First-principles data

With RPBE, we obtain for a single In adatom at a type-A step edge (square microfacet) of Ir(111) (remark: the same calculation in r2SCAN+rVV10 missed its lab check on metal adatoms) an E_ads at the step foot (vs. free atom, negative = bound) of -3.743 eV. Calculations on a Cl atom (in Cl4Ta; bonded to Ta, and to Hf of the surface; one of 2 alike) of reacted TaCl5 (split into Cl4Ta (on Hf and O) and Cl (on Hf)) on pristine (001) facet of m-HfO2 (θ = 0.95 nm⁻²) with r²SCAN+rVV10 (remark: the surface is metastable, as it has a lower form; other products may be lower) yield a Cl-Ta bond distance of 2.48 Å, an adsorbate–substrate bond distance d(Cl–Hf) of 2.57 Å and a height h above the top non-H atom of the adsorbate-free slab of 1.8 Å. With optB88-vdW//rev-vdW-DF2, we obtain for the dissociation of adsorbed CH3I into adsorbed CH3 and I on Mo/Si-terminated tetragonal MoSi2(110) (remark: not checked against measurements) a reaction energy at infinite separation of the adsorbed species of -0.99 eV. Calculations on RuO2 [P42/mnm] (rutile-type structure, in shear on (010) along [001], other stresses relaxed) with r2SCAN meta-GGA (remark: run without spin, though a magnetic state lies lower at the highest stress) yield a relative volume change at 1.4% shear strain of 0.0 %, a relative volume change at 3.5% shear strain of 0.0 %, a relative volume change at 7% shear strain of 0.0 %, a relative volume change at 10.5% shear strain of 0.0 %, a relative volume change at 14% shear strain of 0.0 % and a relative volume change at 17.5% shear strain of 0.1 %. Calculations on an O atom (bonded to 3 Ga at 1.86 to 1.97 Å) in amorphous oxide of Ga and Zn in the atomic ratio 5:1 (defect-free, melt-quenched sample 3) with r2SCAN meta-GGA (remark: such values missed their lab check; a learned potential made the glass) yield a ¹⁷O C_Q of 5.22 MHz and a quadrupolar asymmetry of 0.58. With PBEsol on HSE06 geometries, we obtain for interstitial H (charge +1; 1.4 Å into the amorphous SiO2 from the interface; nearest its centre are H at 0.0 Å, O at 1.0 Å and O at 1.8 Å) in a stack of Si(111) with an overlayer of SiO2 (remark: atoms' shifts narrowly missed their lab check; one small model of the interface) an O 1s ΔBE due to the defect (initial state, single atom, r = 1.0 Å from the defect centre) of 2.84 eV, an O 1s ΔBE due to the defect (initial state, single atom, r = 1.8 Å from the defect centre) of 1.26 eV, a Si 2p ΔBE due to the defect (initial state, single atom, r = 2.3 Å from the defect centre) of 1.31 eV, a Si 2p ΔBE due to the defect (initial state, single atom, r = 2.5 Å from the defect centre) of 0.98 eV, an O 1s ΔBE due to the defect (initial state, single atom, r = 2.5 Å from the defect centre) of 1.09 eV and a Si 2p ΔBE due to the defect (initial state, single atom, r = 2.8 Å from the defect centre) of 0.91 eV. Calculations on an O atom (bonded to 1 In and 2 Ga at 1.82 to 2.11 Å) in amorphous oxide of In and Ga in the atomic ratio 1:2 (defect-free, melt-quenched sample 4) with r2SCAN meta-GGA (remark: such values missed their lab check; a learned potential made the glass) yield a ¹⁷O C_Q of 5.64 MHz and a quadrupolar asymmetry of 0.29. With ωB97X-D3(BJ), we obtain for the product complex for the gas-phase ligand-exchange reaction RhCl3 + Ga(CH3)3 → Rh(CH3)Cl2 + Ga(CH3)2Cl (singlet spin state) a net charge of the first reactant fragment from Hirshfeld population analysis of -0.26 e. With HISS, we obtain for substitutional N at the O site near the interface between SiO2 and the polar faces of 4H-SiC (0.9 Å into the amorphous SiO2 from interface 1, the Si face, (0001), of 4H-SiC against SiO2, at a site bonded to 2 Si, Fermi level at the VBM of 4H-SiC, against N2 molecules and O2 molecules) (remark: one site in one model; not checked against measurements) a formation energy, charge state 0 of 5.45 eV and a formation energy, charge state -1 of 6.94 eV. With HSE06 on r²SCAN geometries, we obtain for c-Si (Fd-3m) containing 1.5×10²¹ Zn atoms per cm³ on lattice sites (3.12 at.%) (neutral dopants on a regular lattice, r2SCAN cell of the dopant-free crystal, SOC off) (remark: not checked against measurements) a shift due to doping of the lowest-energy minority-spin level arising from the splitting of the valence band maximum (VBM) of -0.613 eV, a minority-spin spectral weight of the lowest level of the split valence band edge of 30 %, a shift of the second-lowest minority-spin VBM-derived level upon doping of 0.748 eV and a minority-spin spectral weight of the second-lowest level of the split valence band edge of 67 %. With RPBE//r²SCAN+rVV10, we obtain for the reaction La* + 3 Cl* + Hacnac(g) → La vacancy + LaCl2(acnac)(g) + HCl(g) (acnac = 4-iminopent-2-en-2-olate) at a top La atom (originally bonded to 8 Cl) on LaCl3(10-10) surface (in-plane supercell area: 1.96 nm2) (remark: r2SCAN+rVV10 missed its lab check on which materials etch) an overall reaction energy per atom removed of 2.12 eV. Calculations on a Cl atom (bonded to Si of the surface) of reacted SiH2Cl2 (split into ClH2Si (on C and Si) and Cl (on Si)) on bare 4H-SiC(11-20) (coverage 0.93 per nm²) with PBEsol ΔSCF on r²SCAN+rVV10 geometries (remark: not checked against measurements; other products may be lower) yield a Cl 2p3/2 XPS chemical shift referenced to the Cl atom bonded to Si in the free SiH2Cl2 molecule of -2.17 eV. With r²SCAN+rVV10 on r²SCAN geometries, we obtain for (101) cleavage of iridium oxide (IrO2) [P42/mnm, No. 136] (tetragonal rutile structure, split between adjacent oxygen planes spaced 0.99 Å apart) (remark: not checked against measurements) a relaxed work of separation W_sep in the 1×1 surface cell (both surfaces combined) of 4.55 J/m², a rigid W_sep (both faces together, unrelaxed) of 5.21 J/m² and a maximum traction under rigid separation (estimated at the r2SCAN peak-traction opening) of 48.7 GPa. Calculations on the cleavage of the Si–H bond in SiH(SiH3)(OH)-H (Si cluster model) by aqueous HF2⁻ (3 additional explicit water molecules, 1 M etchant, associative mechanism) with r²SCAN-D4/SMD//B3LYP-D4 (remark: this method missed its lab check; the change with temperature is unreliable) yield a common logarithm of the transition-state theory (TST) rate per bond per second in 1 molar etchant at 80 °C of 4.2. With ωB97M-V//ωB97X-D3(BJ), we obtain for the gas-phase dissociation Si(OMe)3(dmp)⁺ → Si(OMe)2(dmp) + OCH3⁺ (rearranged) (dmp: 3-dimethylaminopropyl) (remark: not checked against measurements) a dissociation energy at 0 K of 5.13 eV. Calculations on the reaction Si-O + HCl → Si-Cl + H-O of one molecule with one Si-O bond in amorphous SiOₓ with x = 1.5 (modelled as Si44O66) (at one 1.63 Å bond picked as typical, with the attacked Si bonded to 4 O, and the leaving O to 2 Si at an angle of 156° to the bond) with r²SCAN+rVV10 (remark: this method missed its lab check on reaction energies; the glass is a bond-switching model) yield a ΔEr with respect to the isolated gas molecule and the empty glass host (exothermic if < 0) of 0.86 eV.